First-principles data

A (201) slab of Mn2Pd6Cu intermetallic (space group P42/mnm, no. 136) was studied in r2SCAN+rVV10, where its electron work function equals 4.7 eV.

A (133) slab of Rb2Au4Cd5 intermetallic (space group Fmmm, no. 69) was studied in DFT (r2SCAN), where its electron work function equals 3.3 eV.

A (211) slab of Rh2TaGa intermetallic (space group Fm-3m, no. 225) was studied in DFT (PBEsol), where its electron work function equals 4.3 eV.

Within DFT (PBEsol), the (11-22) Zr5Sb3S surface (space group P63/mcm, no. 193) is found to have an electron work function of 3.8 eV.

Within DFT (r2SCAN), a (100) slab of scandium oxide (Sc4O5) (space group I4/m, no. 87) is found to have an electron work function of 2.8 eV.

Within DFT (r2SCAN), a (100) slab of GdAl2 intermetallic (space group Fd-3m, no. 227) is found to have an electron work function of 3.2 eV.

Within DFT (r2SCAN), a (201) slab of thallium arsenide (TlAs) (space group C2/m, no. 12) is found to have an electron work function of 3.8 eV.

the (0001) Ti2AsTe2 surface (space group R-3m, no. 166) was studied in r2SCAN+rVV10, where its electron work function equals 5.0 eV.

Within DFT (r2SCAN), a (211) slab of manganese antimonide (MnSb3) (space group Im-3, no. 204) is found to have an electron work function of 4.5 eV.

the (0001) Cr5Se6S2 surface (space group P-3m1, no. 164) was studied in DFT (r2SCAN), where its electron work function equals 5.1 eV.

Within DFT (r2SCAN), the (201) L10 FePd surface is found to have an electron work function of 4.4 eV.

A (105) slab of Sr4Zn intermetallic (space group I4/mmm, no. 139) was studied in DFT (r2SCAN), where its electron work function equals 2.7 eV.

A (100) slab of ScMn2Ga5 intermetallic (space group I4/mmm, no. 139) was studied in DFT (r2SCAN), where its electron work function equals 4.2 eV.

The (013) surface of BaRhCd (space group Pnma) was studied in DFT (r2SCAN), where its electron work function equals 2.7 eV.

A (10-10) slab of Nb6MoRu intermetallic (space group R-3m, no. 166) was studied in r2SCAN+rVV10, where its electron work function equals 3.9 eV.

Within DFT (r2SCAN), a (001) slab of manganese aluminum boride (Mn3Al2B2) (space group P2/m, no. 10) is found to have an electron work function of 4.2 eV.

Within DFT (PBEsol), a (10-10) slab of scandium iridium aluminum silicide (Sc3IrAl3Si2) (space group P-62m, no. 189) is found to have an electron work function of 3.5 eV.

Within DFT (r2SCAN), the (001) surface of DyPt8P2 (space group C2/m) is found to have an electron work function of 5.2 eV.

Within DFT (r2SCAN), a (10-11) slab of bismuth manganese oxide (BiMn2O6) (space group P-31m, no. 162) is found to have an electron work function of 6.6 eV.

The (001) surface of SmFe2Ge2 (space group I4/mmm) was studied in DFT (r2SCAN), where its electron work function equals 2.4 eV.

the (11-22) alpha-Hf surface was studied in DFT (r2SCAN), where its electron work function equals 3.7 eV. As measured, Hf (hcp, P63/mmc) has a work function of 3.9 eV (photoemission).

The (210) surface of TaGe (space group Pnma) was studied in DFT (r2SCAN), where its electron work function equals 4.4 eV.

Within r2SCAN+rVV10, a (11-1) slab of zirconium tantalum oxide (ZrTaO4) (space group P21/c, no. 14) is found to have an electron work function of 3.6 eV.

The (0001) surface of AgSn4Se8 (space group R-3m) was studied in r2SCAN+rVV10, where its electron work function equals 4.6 eV.